InMnGaCl6 [P312], spins alternating (0001) planes
functional: DFT-PBEsol
mass density: 3.153 g cm⁻³
mean nearest-neighbour (NN) spacing: 2.476 Å

β-mercury sulfide
functional: DFT-r2SCAN
mass density: 7.381 g cm⁻³
mean nearest-neighbour (NN) spacing: 2.571 Å
cell length a: 5.938 Å
minimum Hg–neighbor distance d_min: 2.571 Å
lab value: density 7800 kg/m³, or 7.8 g/cm³ (metacinnabar), a = 5.852 Å (β)

ordered Ba0.5Sr0.5Cl2 [No. 123]
functional: DFT-HSE06
mass density: 3.290 g cm⁻³
mean nearest-neighbour (NN) spacing: 3.082 Å
cell length a: 5.068 Å
c: 7.207 Å
mean distance between the strontium site and the 8 closest atoms: 3.069 Å

Hf4CoSe8 [C2/m]
functional: DFT-r2SCAN
mass density: 7.858 g cm⁻³
mean nearest-neighbour (NN) spacing: 2.630 Å
cell length a: 12.26 Å
cell length b: 7.479 Å
c: 8.903 Å
lattice parameter β (conventional cell): 133.4 degrees